First-principles data

Compound	System	Method	Remark	Result
non-crystalline Si₃N₄ with 4.3 surface NH₂ and 4.3 surface NH per square nanometer	1,3-diisopropylimidazol-2-ylidene adsorbed, slab cell with a surface area of 2.33 nm²	r2SCAN+rVV10	one patch of a glass that a learned potential made; the slab has a lower form	shift in the slab cell's dipole moment caused by adsorption (positive end towards vacuum counted as positive) 0.31 e Å; zero-point energy correction to the adsorption energy 0.03 eV; harmonic ΔS of adsorption at 250 °C and 1 bar -182 J/(mol K)
H–Si(110) (every top-layer Si singly H-terminated)	SiH4 adsorbed, slab cell with a surface area of 1.25 nm²	r2SCAN+rVV10	-	shift in the slab cell's dipole moment caused by adsorption (positive end towards vacuum counted as positive) 0.00 e Å; zero-point energy correction to the adsorption energy 0.03 eV; harmonic ΔS of adsorption at 250 °C and 1 bar -96 J/(mol K)
amorphous HfO2 with 6.7 OH per nm²	butanoic acid adsorbed, 1.19 nm² cell	r2SCAN+rVV10	one patch of a glass that a learned potential made	shift in the slab cell's dipole moment caused by adsorption (positive end towards vacuum counted as positive) 0.10 e Å; zero-point energy correction to the adsorption energy 0.02 eV; harmonic ΔS of adsorption at 250 °C and 1 bar -197 J/(mol K)
clean Cu(111) surface	pinacolborane adsorbed, slab cell with a surface area of 0.88 nm²	r2SCAN+rVV10	-	shift in the slab cell's dipole moment caused by adsorption (positive end towards vacuum counted as positive) 0.67 e Å; work function change ΔΦ on adsorption -1.36 eV; zero-point energy correction to the adsorption energy -0.02 eV; harmonic ΔS of adsorption at 250 °C and 1 bar -162 J/(mol K)
methylated amorphous SiO2 (a model of SiOCH), with 2.8 Si-CH3 and 1.4 OH per nm², carrying the product of O-H* + Ru(cymene)(chd) → O-Ru(cymene)(chd·H)*	H2 adsorbed, slab cell with a surface area of 1.45 nm²	r2SCAN+rVV10	one patch of a glass that a learned potential made; the slab may have a lower form	shift in the slab cell's dipole moment caused by adsorption (positive end towards vacuum counted as positive) -0.01 e Å; zero-point energy correction to the adsorption energy 0.05 eV; harmonic ΔS of adsorption at 250 °C and 1 bar -74 J/(mol K)
bare Mo(110)	acetic acid adsorbed, 1.12 nm² cell	r2SCAN+rVV10	the adsorbed molecule has a nearly broken bond	shift in the slab cell's dipole moment caused by adsorption (positive end towards vacuum counted as positive) 0.39 e Å; work function change ΔΦ on adsorption -0.65 eV; zero-point energy correction to the adsorption energy -0.02 eV; harmonic ΔS of adsorption at 250 °C and 1 bar -200 J/(mol K)
bare W(110)	ZrCl4 adsorbed, 1.13 nm² cell	r2SCAN+rVV10	the adsorbed molecule has a nearly broken bond	shift in the slab cell's dipole moment caused by adsorption (positive end towards vacuum counted as positive) 0.39 e Å; work function change ΔΦ on adsorption -0.63 eV; zero-point energy correction to the adsorption energy 0.02 eV; harmonic ΔS of adsorption at 250 °C and 1 bar -186 J/(mol K)
amorphous Al₂O₃ surface with an OH density of 7.2 nm⁻²	bis(cyclopentadienyl)cobalt adsorbed, slab cell with a surface area of 1.11 nm²	r2SCAN+rVV10	one patch of a glass that a learned potential made; the slab has a lower form	shift in the slab cell's dipole moment caused by adsorption (positive end towards vacuum counted as positive) 0.12 e Å; zero-point energy correction to the adsorption energy 0.05 eV; harmonic ΔS of adsorption at 250 °C and 1 bar -171 J/(mol K)
clean Ru(0001) surface	butanal adsorbed, slab cell with a surface area of 1.01 nm²	r2SCAN+rVV10	-	shift in the slab cell's dipole moment caused by adsorption (positive end towards vacuum counted as positive) 0.43 e Å; work function change ΔΦ on adsorption -0.79 eV; zero-point energy correction to the adsorption energy -0.05 eV; harmonic ΔS of adsorption at 250 °C and 1 bar -193 J/(mol K)